{"compound": "H2O2* dissociation to 2 OH* on Rh(111) with 1.9 ethylcyclopentadienyl (EtCp) per nm²", "system": "simulation cell of 1.57 nm² in the surface plane", "method": "harmonic transition-state theory on rev-vdW-DF2", "remark": "this method missed its lab check on clean surfaces' barriers; any barrier to entering the layer is left out", "base-10 logarithm of the reaction probability per incident gas molecule at 300 °C, if not blocked by the layer": 0.0}
{"compound": "reaction Ru(hfac)2(CO)2* → Ru(hfac)(CO)2* + hfac* on Ru(0001) precovered with 15.7 Zn per nm²", "system": "1.59 nm² cell, hfac: hexafluoroacetylacetonate", "method": "harmonic transition-state theory on RPBE//rev-vdW-DF2", "remark": "DFT didn't follow the whole path; may be too fast, as any rise to the separated fragments isn't counted", "base-10 logarithm of the reactive sticking coefficient at 300 °C": -24.8}
{"compound": "reaction Ir(C2H4)2(Cp)* → Ir(cyclo[CCHCHCHCH])(C2H4)2* + H* on Ir(211) precovered with 5.5 H per nm²", "system": "simulation cell of 1.82 nm² in the surface plane", "method": "harmonic transition-state theory on RPBE//rev-vdW-DF2", "remark": "the barrier may be far too high, as the path may not begin at the reactant's lowest pose; may be too fast, as any rise to the separated fragments isn't counted", "base-10 logarithm of the reaction probability per incident gas molecule at 300 °C, if not blocked by the layer": -14.6}
{"compound": "reaction IrF6* → IrF5* + F* on Si-terminated IrSi(011) (axes b < a < c) precovered with 7.6 I per nm²", "system": "simulation cell of 1.57 nm² in the surface plane", "method": "harmonic transition-state theory on optB88-vdW//rev-vdW-DF2", "remark": "the same calculation in rev-vdW-DF2 missed its lab check on clean surfaces' barriers; the layer rearranges into a higher form than its reference, and a lower one may exist; any barrier to entering the layer is left out; may be too fast, as any rise to the separated fragments isn't counted", "base-10 logarithm of the reaction probability per incident gas molecule at 300 °C, if not blocked by the layer": 0.0}
{"compound": "the reaction CH3CH2I* → C2H5* + I* on Mo(110) precovered with 3.6 PF3 per nm²", "system": "1.12 nm² cell", "method": "harmonic transition-state theory on optB88-vdW//rev-vdW-DF2", "remark": "the same calculation in rev-vdW-DF2 missed its lab check on clean surfaces' barriers; any barrier to entering the layer is left out; further bonds break past the saddle", "base-10 logarithm of the reaction probability per incident gas molecule at 300 °C, if not blocked by the layer": 0.0}
{"compound": "SiH2I2* → SiH2I* + I* on F-precovered, Si-terminated tetragonal MoSi2(112) (14.5 F/nm²)", "system": "simulation cell of 1.24 nm² in the surface plane", "method": "harmonic transition-state theory on optB88-vdW//rev-vdW-DF2", "remark": "the same calculation in rev-vdW-DF2 missed its lab check on clean surfaces' barriers; the layer has a lower arrangement that the search missed; the surface itself rearranges; the layer rearranges into a higher form than its reference, and a lower one may exist; may include a further rebuilding of the surface; only an estimate, as no saddle converged", "base-10 logarithm of the reaction probability per incident gas molecule at 300 °C, if not blocked by the layer": -40.5}
{"compound": "the reaction Co(CO)4* → Co(CO)3* + CO* on Co/Si-terminated CoSi(100) precovered with 12.8 H per nm²", "system": "1.17 nm² cell", "method": "harmonic transition-state theory on rev-vdW-DF2", "remark": "this method missed its lab check on clean surfaces' barriers; may be too fast, as any rise to the separated fragments isn't counted; further bonds break past the saddle", "base-10 logarithm of the reaction probability per incident gas molecule at 300 °C, if not blocked by the layer": 0.0}